Within r2SCAN, BaC6F (P63/mmc) is found to have a width of the transparency window above the lowest plasmon of 0.86 eV, a spectral width of the hyperbolic region of 1.81 eV, a CIELAB chroma of 33, a CIE L* of 75, an a* value of -11 and a CIE b* of 31. Within r2SCAN, Ba8O7 (R-3m) is found to have a width of the transparency window above the lowest plasmon of 0.00 eV, a spectral width of the hyperbolic region of 0.00 eV, a CIELAB chroma of 6, a CIE L* of 34, an a* value of -1 and a CIE b* of -6. Within r²SCAN+rVV10, Sr2BiF2 (I4/mmm) is found to have a width of the transparency window above the lowest plasmon of 1.15 eV, a spectral width of the hyperbolic region of 2.24 eV, a CIELAB chroma of 65, a CIE L* of 82, an a* value of -13 and a CIE b* of 63. Cs8O (I4/m) was studied in r2SCAN, where its width of the transparency window above the lowest plasmon equals 9.69 eV, its spectral width of the hyperbolic region equals 0.00 eV, its CIELAB chroma equals 49, its CIE L* equals 58, its a* value equals 9 and its CIE b* equals 49.